HfO2 in the tetragonal P42/nmc phase with 6.25% silicon substitution on the cation sublattice, fully relaxed, single Hf30Si2O64 SQS / GGA-PBEsol (remark: the same calculation in r2SCAN+rVV10 missed its lab check; the tetragonal cell is distorted, and is tetragonal only on average) / energy relative to the polar Pca21 phase -5.4 meV per formula unit